formula, space group, method, formation enthalpy [eV/atom]
orthorhombic Cs4Br2IClF4, No. 38, r2SCAN, -2.03
ZrTiV2Si2, P4mm, r2SCAN-L, -0.67
RbSnInBr5Cl, P1, HSE06, -1.22
tetragonal InGa2Bi3, No. 119, PET-OMAD-S (machine-learned potential), 0.06